Au3YGe (P4mm) was studied in WC, where its theoretical electronic band gap equals 0.00 eV.